## Sn5BiSb4 in Fmmm, Si at the Sn position (Si_Sn) (next to 1 Bi and 5 Sb), 1/15 substitution
PBEsol results
substitution energy: 0.78 eV

## ZrMo2VS8 in Imm2, Sc at the Mo position (Sc_Mo), 1/4 substitution
rVV10 results
substitution energy: -0.31 eV

## Ti6Ga2C in P-62m, Nb at the Ti position (Nb_Ti) (14-fold site), 1/18 substitution
PBEsol results
substitution energy: 0.33 eV

## TiTa4Mo5 in P4/mmm, vanadium at the Ti position, 1/4 substitution
r2SCAN+SOC results
remark: doubtful: it includes the strain energy of another functional's geometry
substitution energy: -0.12 eV

## CsCl-type ZrZn, Ga at the Zn position (Ga_Zn), 1/16 substitution
PBEsol results
substitution energy: -0.52 eV

## Mg2CuAlSe4 in I-42m, Na substituting for Mg, 1 in 8
PBEsol results
substitution energy: 1.55 eV

## Pd2Cu in I4/mmm, Zn at the Cu position (Zn_Cu), 1/9 substitution
HSE06 results
substitution energy: -1.30 eV

## Ti2GaC in R3m, Si at the C position (Si_C), 1/7 substitution
optPBE-vdW results
remark: doubtful: it includes the strain energy of another functional's geometry
substitution energy: 3.13 eV

## RbGeFBr2 in P21/m, Bi at the Ge position (Bi_Ge), 1/6 substitution
r2SCAN+D3(BJ)-ATM results
remark: doubtful: it includes the strain energy of another functional's geometry
substitution energy: 1.18 eV

## Ca2Cu3Ge in P63/mmc, Si at the Ge position (Si_Ge), 1/6 substitution
PET-MAD-S 1.6 (machine-learned potential) results
substitution energy: 0.05 eV

## Ta2Co in I4/mcm, Ti at the Ta position (Ti_Ta), 1/16 substitution
rev-vdW-DF2 results
remark: doubtful: it includes the strain energy of another functional's geometry
substitution energy: 0.03 eV

## D0c Pt3Al, Ru at the Al position (Ru_Al), 1/8 substitution
TM results
remark: doubtful: it includes the strain energy of another functional's geometry
substitution energy: 3.57 eV